With HSE, we obtain for Ga substituting for Ge (next to 5 Ge, 2 Ta and 3 W) in Ta2WGe6 (C222) (1 in 24) (remark: doubtful: it includes the strain energy of another functional's geometry) a substitution energy of -0.45 eV.
With GGA-PBEsol, we obtain for a Nb_Ta center in cubic GaMn2Ta (Fm-3m, cubic) (1 in 8) a substitution energy of 0.08 eV.
With MACE-MPA-0 (machine-learned potential), we obtain for Sb substituting for S in 2H-TaS2 (P63/mmc) (1 in 16) (remark: doubtful: it includes the strain energy of another functional's geometry) a substitution energy of 1.57 eV.
Calculations on Ge substituting for Si (8-fold site) in UFe5Si3 (P4/mmm) (1 in 12) with PET-OMat-S (machine-learned potential) yield a substitution energy of 0.84 eV.
With HSE, we obtain for an Ag_V center in alpha-V2Zn3O8 (1 in 4) a substitution energy of 13.43 eV.
Calculations on an As_N center (site 5 of 5) in trigonal AlGa7N5P3 (P3m1, trigonal) (1 in 15) with GGA-PBEsol yield a substitution energy of 1.54 eV.
With MACE-MPA-0 (machine-learned potential), we obtain for a Sn_Ge center (3-fold site) in monoclinic Rh2Pt2Ca3Ge4 (C2/m, monoclinic) (1 in 12) a substitution energy of 0.37 eV.
Calculations on In substituting for Cu (site 1 of 2) in Cu2ZnGeTe4 (I-4) (1 in 10) with r²SCAN yield a substitution energy of 0.56 eV.
With r²SCAN+SOC, we obtain for a Sb_P center in trigonal ScBaP2O8 (P-3m1, trigonal) (1 in 6) (remark: doubtful: it includes the strain energy of another functional's geometry) a substitution energy of 5.75 eV.
With HSE, we obtain for N substituting for O (site 3 of 4) in BaGa4O7 (C2/c) (1 in 14) (remark: doubtful: it includes the strain energy of another functional's geometry) a substitution energy of 4.88 eV.
Calculations on a Zn_Ag center (site 3 of 4) in trigonal InCu3Ag2 (P3m1, trigonal) (1 in 16) with vdW-DF2 (remark: doubtful: it includes the strain energy of another functional's geometry) yield a substitution energy of -0.27 eV.
Calculations on Ag substituting for Cu in AuCuGa2O4 (P-6m2) (1 in 4) with BEEF-vdW yield a substitution energy of 0.54 eV.
Calculations on a Be_Cu center in chalcopyrite-type CuPN2 (1 in 8) with SCAN+rVV10 (remark: doubtful: it includes the strain energy of another functional's geometry) yield a substitution energy of 0.74 eV.
Calculations on a Ga_Ge center in tetragonal Co2LuGe2 (I4/mmm, tetragonal) (1 in 10) with SevenNet-l3i5 (machine-learned potential) yield a substitution energy of 0.46 eV.
With HSE, we obtain for an Al_Sn center (site 1 of 4) in monoclinic Sn4GeS4Se (Cm, monoclinic) (1 in 12) (remark: doubtful: it includes the strain energy of another functional's geometry) a substitution energy of -0.40 eV.
Calculations on a C_As center (site 1 of 2) in monoclinic ordered NbAs0.25P0.75 (Cm, monoclinic) (1 in 4) with GGA-PBEsol yield a substitution energy of 2.08 eV.
Calculations on a Sc_Au center in Au (1 in 27) with GGA-PBEsol yield a substitution energy of -2.35 eV.
With r²SCAN, we obtain for a Sn_Se center in wurtzite ZnSe (P63mc, hexagonal) (1 in 18) a substitution energy of 4.09 eV.
With HSE, we obtain for a Cd_In center (site 8 of 8) in monoclinic ordered InAs0.625Sb0.375 (Pm, monoclinic) (1 in 16) a substitution energy of 0.79 eV.
With LDA, we obtain for a Mg_Ga center (site 3 of 4) in orthorhombic Ga4InP4As (Imm2, orthorhombic) (1 in 12) (remark: doubtful: it includes the strain energy of another functional's geometry) a substitution energy of 0.64 eV.
With HSE, we obtain for Al substituting for In in Nb3In (Pm-3n) (1 in 8) a substitution energy of -0.83 eV.
With MACE-MPA-0+D3(BJ) (machine-learned potential), we obtain for a Ca_Mg center in monoclinic PtLa2MgO6 (P21/c, monoclinic) (1 in 4) a substitution energy of 0.08 eV.
With r²SCAN, we obtain for an Al_In center (12-fold site) in tetragonal In5AuLa (P4/mmm, tetragonal) (1 in 20) a substitution energy of 0.44 eV.
With LDA, we obtain for Pb substituting for Ge (next to 1 Al and 3 Ge) in AlGeP (P3m1) (1 in 8) (remark: doubtful: it includes the strain energy of another functional's geometry) a substitution energy of 1.23 eV.
With LAK, we obtain for a Cd_Pt center in orthorhombic Pt2Nb (Immm, orthorhombic) (1 in 18) (remark: doubtful: it includes the strain energy of another functional's geometry) a substitution energy of 1.31 eV.
Calculations on an Au_Pt center in orthorhombic Ni2PtMo (Pnma, orthorhombic) (1 in 8) with vdW-DF2 (remark: doubtful: it includes the strain energy of another functional's geometry) yield a substitution energy of 1.26 eV.
Calculations on a Li_Pd center in L12 Pd3Ti (1 in 24) with LDA (remark: doubtful: it includes the strain energy of another functional's geometry) yield a substitution energy of 1.04 eV.
With HSE, we obtain for an Al_Ge center in tetragonal GaZn2Ru4Ge (P4/mmm, tetragonal) (1 in 4) (remark: doubtful: it includes the strain energy of another functional's geometry) a substitution energy of -0.27 eV.
With HSE, we obtain for a Sn_Nb center in orthorhombic NbLa3O7 (C2221, orthorhombic) (1 in 4) a substitution energy of 6.43 eV.
With HSE06+D3(BJ), we obtain for Sn substituting for Bi in BiSb5Te9 (P3m1) (1 in 4) (remark: doubtful: it includes the strain energy of another functional's geometry) a substitution energy of 0.02 eV.
With r²SCAN+rVV10, we obtain for a Li_Zn center in tetragonal ZnAg5Sb (P4/mmm, tetragonal) (1 in 4) a substitution energy of -0.30 eV.
With SevenNet-0+D3(BJ) (machine-learned potential), we obtain for a Se_O center (next to 1 Te) in γ-TeO2 (P212121, orthorhombic) (1 in 16) a substitution energy of 2.58 eV.